Calculated properties

Crystal, System, Theory, Shortest Fe-Cu distance from the solute [Å], Bader charge of solute Fe [e], Hirshfeld-projected local moment on the Fe impurity atom [Bohr magnetons], Voronoi volume of the Fe solute [Å³]
iron impurity at the CSL Σ3 (111)[1-10] symmetric tilt boundary in face-centred cubic copper, "most stable site, one solute atom per 0.66 nm²", DFT (r2SCAN), 2.53, 0.43, 2.95, 11.6